Simulation summary

At the r2SCAN+rVV10 level, the etch step COF2(g) → COF (on 2 Si) + F (on 1 Si) (COF2 breaking its C-F bond) on clean Si(100)-p(2×2) with buckled dimers (surface unit cell of 1.18 nm²) (remark: the adsorbed state is a chemically bound adduct; the path starts from an adduct) shows a ZPVE correction to the adsorption energy before reaction of 0.02 eV.
At the r2SCAN molecular dynamics level, the recoil ejection of OH from the surface of a-SiO₂, 2.1 –OSiMe3 + 2.1 –OH per nm² (COM kick to OH along the outward normal, E_recoil = 8.33 eV, 1 O-Si bond to slab, group's O at depth 4.09 Å from topmost atom, A_cell = 1.45 nm², T = 0 K, one run) (remark: may be off, as the trajectory didn't conserve energy well; a learned potential made the glass) shows an increase in potential energy at t = 5.64 fs of 1.05 eV, an increase in potential energy at t = 11.57 fs of 2.68 eV, an increase in potential energy at t = 19 fs of 4.23 eV, an increase in potential energy at t = 27.68 fs of 5.38 eV, an increase in potential energy at t = 42.63 fs of 6.13 eV and an increase in potential energy at t = 68.13 fs of 7.25 eV.
According to r2SCAN+rVV10//rev-vdW-DF2, the reaction SiH3SiH2SiH2* → SiH3SiH2* + SiH2* on Co/Si-terminated CoSi2(110) (remark: the same calculation in rev-vdW-DF2 missed its lab check; a bond is so stretched that an adsorbate may be little more than its pieces; the barrier may be far too high, as the path may not begin at the reactant's lowest pose) has an intrinsic activation energy of the surface step, from the adsorbed reactant of 0.90 eV.
According to r2SCAN+rVV10, the reaction SiH3(g) + Cl* → SiH3Cl(g) (abstraction by a radical) at a surface Ge atom on Cl-covered Ge(110) (1.36 nm² cell) (remark: not checked against measurements; includes the strain of a crowded layer) has a reaction energy ΔE, separated reactants → separated products of -1.53 eV, a reaction energy to the adsorbed product state, referenced to the separated reactants, before desorption of -1.89 eV and a desorption energy of the gas-phase product of 0.36 eV.
According to r²SCAN, a Ga atom (with a share of the trapped electrons; neighbours O at 1.86, 1.87 and 1.89 Å; nearest metal In at 2.54 Å; 3.36 Å from the defect) at interstitial H (charge -1; as a hydroxyl; nearest metals Ga at 2.4 Å, Ga at 2.7 Å, Ga at 2.7 Å, In at 2.7 Å and In at 2.8 Å) in amorphous In-Ga-Zn oxide (In:Ga:Zn = 1:3:2) (remark: such values missed their lab check; a learned potential made the glass; metals trap two of the electrons, and in HSE06 such forms are almost never as stable as charge +1) has a nuclear quadrupole coupling constant C_Q of ⁷¹Ga of -13.7 MHz and a ηQ of 0.68.
According to PBEsol, an isolated Cr adatom at the A-type step (square microfacet) of Rh(111) has an adsorption energy difference between the foot of the step and the terrace (step minus terrace, negative if the step is favored) of -1.051 eV.
At the ωB97M-V//r2SCAN+rVV10 level, the reaction Ti* + TaF5(g) → [1 Ta in Ti's place, with 1 F adsorbed]* + TiF4(g) at a top Ti atom (originally bonded to 5 O) on bare (110) surface of rutile TiO₂ (surface unit cell of 1.15 nm²) (remark: not checked against measurements; sensitive to the slab's thickness) shows a ΔE_conv of -0.89 eV.
At the r2SCAN with semicore states level, an O atom (bonded to 4 In at 2.09 to 2.27 Å) in non-crystalline In-Zn oxide of metal composition In:Zn = 2:1 (quenched structure 8, no defects) (remark: such values missed their lab check; a learned potential made the glass) shows a C_Q(¹⁷O) of -1.65 MHz.
At the r²SCAN level, an O atom (bonded to 4 In; 2.75 Å from the defect) at an O vacancy (charge +2; the missing O was bonded to 2 In and 2 Zn; nearest metals Zn at 2.3 Å, Zn at 2.4 Å, In at 2.5 Å, In at 2.6 Å and Zn at 2.9 Å) in non-crystalline In-Zn oxide of metal composition In:Zn = 1:3 (remark: such values missed their lab check; a learned potential made the glass) shows a C_Q(¹⁷O) of 2.45 MHz and a ηQ of 0.84.
According to r²SCAN, a S–Ca defect pair (S_N–Ca_Ga) in wurtzite GaN (space group P6₃mc, no. 186) (spin state with total moment 1 μB for defect charge +1 and 0 μB for defect charge 0) (remark: one charge would lose its carrier to a band) has a ΔQ (+1/0) of 1.13 amu^½ Å and a largest single-atom relaxation between charge states +1 and 0 of 0.08 Å.
At the HSE06 ΔSCF on r2SCAN+rVV10 geometries level, a surface Hf atom (bonded to 6 O and H; 1.6 Å below the adsorbate-free surface's top heavy atom) beside the adsorbed product of the step O-SiH2(NEt2)* + H2O → O-SiH2(OH)* + HNEt2 (earlier: SiH2(NEt2)2 binds at O-H and loses NEt2 as HNEt2) on hydroxylated monoclinic HfO2(-111), with 2.3 terminal OH and 2.3 bridging OH per nm² (coverage 0.76 per nm²) (remark: its lab check passed, but had no case like this; its calibration, in a metal, may not carry over; the product may have lower forms; less sure for a transition metal in a compound) shows a binding energy Eb of the hafnium 4f7/2 level with respect to the vacuum level of the surface without adsorbates (calibrated to one measured line) of 21.34 eV.
At the r²SCAN level, an N dangling bond (backed by three Ga) with added F near the interface of SiO2 on the polar faces of Al0.25Ga0.75N (1.1 Å into the Al0.25Ga0.75N from interface 2, the N face, (000-1), of Al0.25Ga0.75N against SiO2) (remark: one site in one model; one charge is only metastable; a lower structure may be missing; the carrier is trapped on other atoms nearby; the same calculation in HSE06 missed its lab check) shows a Fermi level position above the Al₀.₂₅Ga₀.₇₅N VBM where the stable charge state changes between +2 and +1 of -0.85 eV.
At the r²SCAN level, the recoil ejection of ZrF2 from the surface of fluorinated monoclinic ZrO₂(001) with 7.5 bridging F per nm² (ZrF₂ kicked as a unit along the outward surface normal, shared ligands included, bound by 4 Zr-O and 2 F-Zr bonds, Zr 1.14 Å below the topmost atom, 1.07 nm² supercell, T = 0 K) shows a mean length of its Zr-O bonds to the surface before the kick of 2.07 Å, a mean length of its F-Zr bonds to the surface before the kick of 2.15 Å, a ⟨d(Zr-F)⟩ within the group before the kick of 2.12 Å, a Σq_Bader of the group before the kick of 1.14 e, a Bader effective charge of the struck zirconium atom before momentum transfer of 2.66 e and a mean Bader charge on the bonded O neighbors before the kick of -1.29 e.
According to r²SCAN, Re replacing Zn in wurtzite ZnO (space group P6₃mc, no. 186) (spin state with total moment 1 μB for defect charge +4 and 2 μB for defect charge +3) (remark: an unsure charge correction; one charge would lose its carrier to a band; such values missed their lab check) has an energy of the effective phonon mode at charge +4, 1D configuration coordinate for the +4/+3 transition of 24 meV, an energy released on relaxing charge state +3 from the equilibrium geometry of charge state +4 to its own of 0.87 eV, a S (q = +3, from the q = +4 geometry) of 28, an energy of the effective phonon mode at charge +3, 1D configuration coordinate for the +4/+3 transition of 26 meV and an emission FWHM at 0 K for electron capture in charge state +4 of 0.42 eV.
At the r²SCAN level, Zn-doped GaAlAs₂ (P-4m2, 6.25% of Al sites substituted, 6.8×10²⁰ cm⁻³) (neutral dopants arranged periodically in an ordered alloy, fixed undoped r2SCAN cell, without spin-orbit interaction) (remark: not checked against measurements) shows a conduction band energy at the Γ point with respect to the CBM in the pristine host of 0.074 eV, a doping-induced shift of the Γ valley relative to the conduction band edge of -0.005 eV, a separation above the conduction band edge of the valley at 0.94 of the way from Γ to M, undoped host of 0.304 eV and a change on doping in the energy of the conduction valley at 0.94 of the way from Γ to M relative to the band edge of 0.022 eV.
At the DD-RSH-CAM level, Ir replacing Mg in cubic Mg₃CdTe₄ (space group P4̄3m, no. 215) (ordered alloy) shows a shortest Ir–Te bond length, q = +2 of 2.54 Å, an off-center distance of the Ir dopant, charge state +2 of 0.11 Å, a shortest Ir–Te bond length, q = +1 of 2.60 Å, an off-center distance of the Ir dopant, charge state +1 of 0.02 Å, a shortest Ir–Te bond length, q = 0 of 2.68 Å and an off-center distance of the Ir dopant, charge state 0 of 0.01 Å.
According to PBE0-D3(BJ)/SMD//B3LYP-D4, the Si-N bond-breaking reaction in wet etching of silicon nitride by aqueous H₃PO₄ plus H₃O⁺ (cluster model Si(OH)F₂-NHSiH₃) (1 M pre-complexed etchant, +3 explicit H2O, associative route) (remark: this method missed its lab check; the change with temperature is unreliable; ωB97M-V's Si-N barriers are far below those from measured etch rates) has a log10(k_Eyring/s⁻¹) per bond at 80 °C with 1 mol/L pre-associated etchant of 3.1 and a log10(k_Eyring/s⁻¹) per bond at 160 °C with 1 mol/L pre-associated etchant of 3.0.
At the r2SCAN+rVV10 + harmonic transition-state theory on rescaled rev-vdW-DF2 geometries and vibrations level, penetration of atomic nitrogen into the silicon-terminated (101̄2) surface of NbSi₂ (most weakly bound atom of a 9.8 atoms/nm² N adlayer (10 per cell), the rest remaining adsorbed, from its most stable subsurface site within 2.15 Å of the surface to its most stable site at a depth of 2.15–4.3 Å) (remark: not checked against measurements; the layer reconstructs the surface, and other reconstructions may be lower) shows a log₁₀(k/s⁻¹) at 200 °C of -7.9, a log₁₀(k/s⁻¹) at 300 °C of -4.2 and a log₁₀(k/s⁻¹) at 400 °C of -1.6.
According to LAK on r2SCAN geometries, a Zn atom (bonded to 4 O; to 5 O without the defect; 2.44 Å from the defect) at an O vacancy (charge +2; the missing O was bonded to 4 Zn; nearest metals Zn at 1.9 Å, Zn at 2.0 Å, Zn at 2.3 Å, Zn at 2.4 Å and Ga at 2.9 Å) in amorphous Ga-Zn oxide (Ga:Zn = 1:5) (remark: such values missed their lab check; a learned potential made the glass) has a C_Q(⁶⁷Zn) of 17.9 MHz.
At the RPBE ΔSCF on r2SCAN+rVV10 geometries level, a surface Ti atom (bonded to 5 N, and to Cl of the adsorbate; level with the adsorbate-free surface's top heavy atom; one of 5 alike) beside the adsorbed product of the step WCl5 → WCl4* + Cl* on bare TiN(100) surface (0.86 nm⁻² coverage) (remark: its lab check passed, but had no case like this; may be in another magnetic state; its calibration, in a metal, may not carry over; the product may have lower forms) shows a binding energy of the Ti 2p3/2 photoemission line (zero at the Fermi level, calibrated using one measured line) of 454.94 eV.
According to ωB97X-D3(BJ), the reactant complex of the gas-phase oxidative addition Ru(cod)(CO)2 + CH3CH2I → Ru(C2H5)(cod)I(CO)2 (singlet; cod: 1,5-cyclooctadiene) has a C–I distance (bond broken in the reaction) of 2.13 Å, a carbon-iodine bond order from Mayer analysis for the bond that the reaction breaks of 1.00, a r(Ru–C) for the bond made in the reaction of 3.79 Å, a Ru-C MBO (bond formed on reaction) of 0.00, a r(Ru–I) for the bond made in the reaction of 2.67 Å and a Ru-I MBO (bond formed on reaction) of 0.57.
According to ωB97X-D3(BJ), gaseous LaCl2(OEt)⁺ (doublet, cation of: dichloro(ethoxo)lanthanum) has a r(La-Cl) (center to ligand) of 2.525 Å, a La–O interatomic distance of 2.450 Å, a chlorine–lanthanum–chlorine angle of 111 degrees, a smallest ∠(Cl–La–O) of 95 degrees and a widest Cl–La–O angle of 96 degrees.
According to r²SCAN, an In atom (with a share of the trapped electrons; neighbours O at 2.11, 2.15, 2.17 and 2.32 Å; nearest metal Ga at 2.62 Å; 2.23 Å from the defect) at an O vacancy (charge 0; the missing O was bonded to 2 In and 2 Ga; nearest metals Ga at 1.0 Å, Ga at 2.2 Å, In at 2.2 Å, In at 2.8 Å and Ga at 3.2 Å) in non-crystalline In-Ga oxide of metal composition In:Ga = 1:5 (remark: not checked against measurements; a learned potential made the glass; with the core hole its sign may differ) has an initial-state In 1s core-level shift (CLS) from the mean In binding energy in the defect-free film of -0.16 eV and an initial-state ΔBE(In 1s) vs. the same atom without the defect of -0.07 eV.
According to HSE06, a Si dangling bond (backed by three O) with added NH2 near the interface of SiO2 on Si0.75Ge0.25(110) strained to Si (at a depth of 4.3 Å in amorphous SiO₂ from interface 2) (remark: one site in one model; shallow levels aren't counted; a lower structure may be missing) has a lowest-energy charge state over the entire Si₀.₇₅Ge₀.₂₅ bandgap of 0.00 e.